First-principles data

CCSD(T)//ωB97X-D3(BJ) predicts that the reaction of GeCl4 with SiH4 to form GeCl3SiH3 and HCl in the gas phase (remark: not checked against measurements; its basis overbinds saddles with such heavy atoms, so the barrier is probably too low) has an enthalpy barrier at 298 K with respect to the free reactants on the singlet potential energy surface of 248.1 kJ/mol.

r2SCAN+rVV10 gives NH2 adsorbed on GaN(0001), with NH2 on three in four of the top Ga atoms and NH3 on the rest (coverage 0.95 per nm², intact) (remark: the slab has an unscreened polarization field) a surface deformation energy of 0.05 eV, a molecular deformation energy on adsorption of 0.00 eV, an interaction energy of adsorbate and substrate frozen in their adsorbed geometries of -0.32 eV, an E_ads,nl (nonlocal dispersion part of the adsorption energy) of -0.09 eV, an adsorption-induced change in zero-point energy of 0.08 eV and a top harmonic vibrational wavenumber of the adsorbate of 3456 1/cm.

r2SCAN-D4//ωB97X-D3(BJ) gives the gas-phase ion-pair formation e⁻ + IrH(CO)4 → IrH(CO)3⁻ + CO⁺ + e⁻ (remark: not checked against measurements) a 0 K thermochemical threshold energy of 13.62 eV.

HSE06 on r2SCAN geometries gives an O atom (bonded to 1 In, 1 Ga and 2 Zn; 3.90 Å from the defect) at interstitial H (charge -1; as a hydroxyl; nearest metals In at 2.5 Å, In at 2.5 Å, In at 2.7 Å, Zn at 2.8 Å and Zn at 2.8 Å) in amorphous InGaZnO4 (cooled at 3 K/ps) (remark: such values missed their lab check; a learned potential made the glass; it may ionize in a larger cell; metals trap two of the electrons, and in HSE06 such forms are almost never as stable as charge +1; includes a lasting rearrangement of the glass) a ¹⁷O quadrupole coupling C_Q (eQV_zz/h) of 3.56 MHz.

HSE06 on r2SCAN geometries gives an O atom (of a hydroxyl; neighbours In at 2.08 Å (which has 5 O), In at 2.12 Å (5 O); H at 1.008 Å; 1.01 Å from the defect) at interstitial H (charge -1; as a hydroxyl; nearest metals In at 2.6 Å, In at 2.6 Å, In at 2.8 Å, In at 2.9 Å and In at 3.0 Å) in amorphous In-Ga-Zn-O (In:Ga:Zn = 10:1:1) (remark: such values missed their lab check; a learned potential made the glass; it may ionize in a larger cell; metals trap two of the electrons, and in HSE06 such forms are almost never as stable as charge +1; includes a lasting rearrangement of the glass) a ¹⁷O quadrupole coupling C_Q (eQV_zz/h) of 5.71 MHz and a quadrupolar asymmetry of 0.67.

DFT (r2SCAN) gives titanium in P63/mmc (in shear on (0001) along [1-100], other stresses relaxed) (remark: in r2SCAN the structure is unstable, or nearly so, even before it's strained) a ΔV/V_0 at shear strain γ = 19.2% of -0.4 %, a ΔV/V_0 at shear strain γ = 20.1% of -0.4 % and a ΔV/V_0 at shear strain γ = 21% of 0.5 %.

hybrid DFT (HSE06) gives a Ga dangling bond (backed by three N) with added H near the interface of Al2O3 on Al0.25Ga0.75N(0001) (0.8 Å into the Al0.25Ga0.75N from interface 1, the Ga face, (0001), of Al0.25Ga0.75N against Al2O3) (remark: one site in one model; shallow levels aren't counted; a lower structure may be missing; the passivant doesn't stay bonded at the defect; the defect moves or rebonds away from this site) a thermodynamically stable charge state for E_F at the Al0.25Ga0.75N valence band maximum of 2 e and a q(E_F = E_CBM), Al0.25Ga0.75N of 0.00 e.

r2SCAN-D4//ωB97X-D3(BJ) gives gaseous TiCl4(CO) (name: carbonyltetrachlorotitanium) (remark: not checked against measurements) a vertical ionization energy of 10.83 eV, an adiabatic IE of 10.22 eV, a VEA of 1.98 eV, an adiabatic electron affinity (EA_a) of 2.69 eV and a vertical detachment energy of the anion of 2.95 eV.

PBE0-D3(BJ) predicts that the gas-phase reaction TaEt5 + H2S → TaEt4(SH) + C2H6 (remark: not checked against measurements) has a reaction enthalpy change, ΔH_rxn (298 K) of -137.0 kJ/mol and an entropy of reaction at 298 K and 1 bar of -8 J/(mol K).

TASK on r2SCAN geometries predicts that C2/m β-Ga2O3 with 1.67% Sb substitution on the Ga sublattice (6.3×10²⁰ dopants/cm³) (periodic array of neutral dopants, site beside 6 O, at the undoped r2SCAN lattice, site symmetry m, no spin-orbit coupling) (remark: not checked against measurements; another form is close in energy, and other methods may prefer it) has a doped-to-undoped conduction band velocity ratio at the filling level for one electron per dopant, corrected for supercell band folding of 0.96, a spectral weight retained by the unfolded CB at the energy that one electron per dopant would fill it to of 90 %, a relative Sb weight in conduction-band states at the one-electron-per-dopant filling level of 1.4 % and a host CB weight on the substitution site before doping (at E_F for one electron per dopant) of 0.9 %.

rev-vdW-DF2 gives SiClI3 on Si-terminated Mo5Si3(110) (remark: this method missed its lab check; some starts fell apart, so it may be short-lived) a ΔE_ads (negative for stable adsorption) of -2.52 eV and a formation energy relative to HCl(g), SiH4(g), HI(g) and H2(g) of -5.27 eV.

r2SCAN+rVV10 predicts that CO on Si(100)(2×1) with a single OH and a single H on each dimer, the OH groups aligned on one side of the row (coverage 0.85 per nm², intact) (remark: at best metastable, as a reacted form is lower in r2SCAN+rVV10) has a net Bader charge of the adsorbate of 0.01 e and a change in vacuum level on adsorption of 0.00 eV.

DFT (r2SCAN) predicts that tungsten silicide in I4/mmm (C11b structure, in compression along [110], other stresses relaxed) has an interatomic distance of the Si-Si neighbours stretched most by the load at 10% strain in compression of 2.683 Å, an interatomic distance of the Si-Si neighbours stretched most by the load at 12% strain in compression of 2.722 Å and an interatomic distance of the Si-Si neighbours stretched most by the load at 14% strain in compression of 2.771 Å.

HSE06-D3(BJ)//r2SCAN+rVV10 gives the reaction Co(hfac)* + Hhfac(g) → Co(hfac)2* + H* (on O) at a top Co atom (originally bonded to 5 O) on CoO (100) surface, no adsorbates (1.42 nm² cell) (remark: not checked against measurements; crowded by its periodic images) a reaction energy for uptake of the ligand of -1.26 eV.

DFT (r2SCAN) predicts that an H atom (of a hydroxyl; nearest O at 0.984 and 1.78 Å; its O has Ga at 1.90 Å (which has 4 O), In at 2.61 Å (6 O)) at interstitial H (charge +1; as a hydroxyl; nearest metals Ga at 2.4 Å, In at 2.6 Å, In at 2.7 Å, In at 2.8 Å and In at 3.1 Å) in amorphous In-Ga-Zn oxide (In:Ga:Zn = 2:1:3) (remark: such values missed their lab check, which had only other elements; a learned potential made the glass) has an electric quadrupole coupling constant C_Q of the ²H nucleus of 0.231 MHz and a quadrupolar asymmetry of 0.08.

DFT-LDA predicts that Zr-substituted perovskite CaTiO3 (3 Zr on Ti sites per 8 formula units) (one quasi-random cell, stress-free, space group P1, pseudocubic axes a ≤ b ≤ c) (remark: not checked against measurements; includes local shifts around the defects) has a site-averaged Ti polar displacement δ_a of 0.043 Å, a mean Ti polar displacement along the b axis of 0.024 Å and a mean Ti polar displacement along the c axis of 0.034 Å.

transition-state theory on r2SCAN+rVV10 predicts that the reaction N-H* + HfCl4 → N-HfCl3* + HCl at a full inhibitor layer of hexafluoroacetylacetone (enol) (bound by Hhfac + NH2* → C5HO2F6* + NH3; 1.7 per nm²) on amorphous Si3N4 with 4.3 NH2 and 4.3 NH per nm² (1.16 nm² cell, gas at 10 Pa) (remark: not checked against measurements; its edge-sharing tetrahedra may be unusually reactive; one patch of a glass that a learned potential made; the slab has a lower form; with estimated vibrations) has a base-10 logarithm of the per-site net rate in s⁻¹ at 150 °C, assuming no competing reactions of -11.2, a base-10 logarithm of the per-site net rate in s⁻¹ at 250 °C, assuming no competing reactions of -9.4 and a base-10 logarithm of the per-site net rate in s⁻¹ at 350 °C, assuming no competing reactions of -8.1.

DFT (r2SCAN) gives Mo2IrB2 in Pnnm (r2SCAN structure, axes c < a < b) a G/A (ballistic) across (111) of 0.473 ×10¹⁵ S/m².

DD-r2SCAN predicts that interstitial O in rutile tin(IV) oxide in P42/mnm (in its lowest form at each charge) (remark: not checked against measurements) has an Ω_rel at q = 0 of 5.7 Å³, a dE_f/dε for biaxial strain in the (001) plane, tension positive, q = 0 of -50 meV/% and a dE_f/dε (uniaxial stress ∥ [100], tensile ε > 0, q = 0) of -10 meV/%.

HISS predicts that a self-trapped-hole peroxide center with net charge +2 in amorphous In-Ga mixed oxide ([In]:[Ga] = 1:2) (on atoms within a few Å of an O site at the top of the valence band, originally bonded to Ga at 1.81 Å, Ga at 1.86 Å) (remark: a learned potential made the glass; not checked against measurements, and a related check on crystals missed; one site in one model) has a (2+/0) CTL below the CBM of 2.28 eV and a (2+/0) CTL above the VBM of 1.51 eV.

r2SCAN+rVV10 on rescaled r2SCAN geometries gives O trapped at a vacancy of Co in CoAl in Pm-3m (O next to 1 Co and 4 Al, including the vacancy's formation, O taken from O2 gas, removed Co referred to the pure element) (remark: not checked against measurements; run without spin, though r2SCAN would give the crystal moments) a solution energy without ZPE correction of -1.05 eV and a ΔE_sol (with r2SCAN ZPE correction) of -1.02 eV.

r2SCAN+rVV10 gives antipolar Pbca-ZrO2 with 3.12% of the host cations replaced by lutetium and 3.12% by niobium (stress-free, one quasi-random Zr30LuNbO64 cell) an effective CN of Lu of 6.9, a d_mean(Lu), bond length of 2.234 Å, an effective CN of Zr of 6.8, a d_mean(Zr), bond length of 2.149 Å, an effective CN of Nb of 6.6 and a d_mean(Nb), bond length of 2.051 Å.

r2SCAN+rVV10 predicts that a single Ru adatom on monolayer h-BN (remark: this method missed its lab check on barriers) has a hopping barrier along the easiest diffusion direction of 0.342 eV.

r2SCAN+rVV10 gives H2S on alpha-cristobalite SiO2(101) bearing 4.9 surface OCH3 groups per nm² (coverage 0.61 per nm², intact) (remark: distant slab atoms move, so it may depend on the cell's size) a surface deformation energy of 0.06 eV, a molecular deformation energy on adsorption of 0.00 eV, an interaction energy of adsorbate and substrate frozen in their adsorbed geometries of -0.37 eV, an E_ads,nl (nonlocal dispersion part of the adsorption energy) of -0.16 eV, an adsorption-induced change in zero-point energy of 0.04 eV and a top harmonic vibrational wavenumber of the adsorbate of 2678 1/cm.